r2SCAN meta-GGA predicts that Th4Ni4Si7 [Cmcm] has a density of 8.47 g/cm³, an energy above competing phases of 7 meV/atom, a cohesive energy of 5.87 eV/atom and a states at Fermi level of 0.41 per eV per atom. r2SCAN meta-GGA gives FeMn<sub>2</sub>NiO<sub>6</sub> [R3, No. 146] a calculated least direct gap of 0.92 eV.